Simulation summary

| Compound | Space group | Theory | Remark | Result |
|---|---|---|---|---|
| vertical ZrSe3/MoSe2 heterostructure of monolayers | - | r2SCAN+rVV10 with HSE06 band edges | this method failed a lab check: barrier for holes | valence band offset (MoSe2 relative to ZrSe3) 0.197 eV |
| monoclinic CaHfSi2O7 | C2 | r²SCAN | - | modulus of elasticity in shear 69 GPa; Young's modulus E 180 GPa |
| R-3c TeO3(01-12) on P4/mmm TlAlF4(001) | - | r2SCAN+rVV10 | - | interfacial work of separation 0.713 J m⁻²; shortest distance across the interface 2.30 Å; interfacial dipole 3.24 eV |
| film of HfN(100) [Fm-3m] on Bi12SiO20(100) [I23] | - | r2SCAN+rVV10 with HSE06 band edges | this method failed a lab check: a barrier's change between two metals on one substrate | Φ_Bn 0.317 eV; Φ_Bp 3.05 eV |